| Formula | Space group | Functional | Remark | Ta$_{2}$W$_{3}$–Ta$_{2}$Nb$_{3}$ mixing energy (I4/mmm endmembers as reference) [meV/atom] |
|---|---|---|---|---|
| NbTa$_{4}$W$_{5}$ | Cmmm | r2SCAN+SOC | doubtful: it includes the strain energy of another functional's geometry | 11.65 |